DFT results

CsGa(SO4)2 in P-3 by r2SCAN shifted to the HSE06 gap -> refractive index at long wavelengths 1.59, electronic permittivity 2.54, refractive index at 589 nm 1.60, birefringence at long wavelengths 0.009, birefringence at 589 nm 0.010, Abbe number 78
SeOF2 in Pca21 by r2SCAN+rVV10 shifted to the HSE06 gap -> refractive index at long wavelengths 1.68, electronic permittivity 2.84, refractive index at 589 nm 1.71, birefringence at long wavelengths 0.030, birefringence at 589 nm 0.032, Abbe number 37